Simulation summary

Q: What does transition-state theory on rev-vdW-DF2//r²SCAN+rVV10 give for the reaction Ta(NtBu)(NMe2)3 → C10H26N4Ta* + H* (by C-H scission; Ta(NtBu)(NMe2)3 = (tert-butylimido)tris(dimethylamido)tantalum) at a full inhibitor layer of butanethiol (bound by BuSH → C4H9S* + ½ H2; 6.1 per nm²) on clean (111) surface of copper (supercell area 1.48 nm², p_gas = 10 Pa) (remark: not checked against measurements; a surface atom is drawn up, over an unknown barrier; from a constrained structure, not a true saddle; with estimated vibrations)?
A: The log10 of the rate constant of the reaction from the adsorbed state in s⁻¹ (250 °C) is -26.1.

Task: estimate the transition-state theory on optB88-vdW//r²SCAN+rVV10 result for the reaction [C2H2N3]* + HfCp(NMe2)3 → NMe2* + [C2H2N3]Hf(C5H5)(NMe2)2* (HfCp(NMe2)3 = (cyclopentadienyl)tris(dimethylamido)hafnium) at a full inhibitor layer of 1,2,4-triazole (bound by triazole + OH* → C2H2N3* + H2O; 4.2 per nm²), less one molecule per cell, on a-HfO2 (6.7 OH/nm²) (supercell area 1.19 nm², p_gas = 10 Pa) (remark: not checked against measurements; an unconfirmed saddle; one patch of a glass that a learned potential made; with estimated vibrations).
Answer: log10 of the rate constant of the reaction from the adsorbed state in s⁻¹ (250 °C) -5.4

Task: estimate the transition-state theory on HSE06-D3(BJ)//r²SCAN+rVV10 result for the reaction Mo(C6H6)(C6H6·H)* + H2 → MoH(C6H6)* + C6H6·H2 on methylated amorphous SiO2 (a model of SiOCH), with 2.8 Si-CH3 and 1.4 OH per nm², carrying the product of O-H* + Mo(C6H6)2 → O-Mo(C6H6)(C6H6·H)* (supercell area 1.45 nm², p_gas = 10 Pa) (remark: not checked against measurements; a lower path may exist; one patch of a glass that a learned potential made; the slab may have a lower form; with estimated vibrations).
Answer: log10 of the rate constant of the reaction from the adsorbed state in s⁻¹ (250 °C) 1.8

Task: estimate the transition-state theory on optB88-vdW//r²SCAN+rVV10 result for the reaction [C6H5N]H* + AlHMe2 → [C6H5N]AlHMe* + CH4 (AlHMe2 = hydridodimethylaluminium) at a full inhibitor layer of aniline (bound by aniline → C6H6N* + ½ H2; 4.5 per nm²) on TiN(100) (clean surface) (supercell area 1.78 nm², p_gas = 10 Pa) (remark: not checked against measurements; from a constrained structure, not a true saddle; the top may be a constrained point on the way into the layer; with estimated vibrations).
Answer: log10 of the rate constant of the reaction from the adsorbed state in s⁻¹ (250 °C) 0.7, log10 of the reverse rate constant in s⁻¹ (250 °C) -3.4 and log10 of the reaction probability per collision (250 °C) -13.2